compound & system & theory & remark & Gibbs energy of the reactant complex relative to the separated reactants (25 °C) [kJ/mol] & Gibbs energy of the first transition state relative to the separated reactants (Al-F forms and 3 H transfers, 25 °C) [kJ/mol] & Gibbs energy of the intermediate relative to the separated reactants (with the bond whole and a new group other than water on the metal, 25 °C) [kJ/mol] & Gibbs energy of the second transition state relative to the separated reactants (Al-N breaks, 25 °C) [kJ/mol] & Gibbs energy of the product complex relative to the separated reactants (25 °C) [kJ/mol] \\
\hline
aqueous cleavage of the Al-N bond of [Al(OH)3-NH2]⁻ (a cluster model of AlN in an alkali) by HF with H3O⁺ & with 3 extra waters treated explicitly, 1 mol L⁻¹ preassembled etchant, metal first coordinates the incoming group & ωB97M-V/C-PCM//B3LYP-D4 & this method missed its lab check; includes the metal's uptake of water; the metal may hold too few waters & -149.6 & -134.6 & -200.6 & -177.0 & -214.4 \\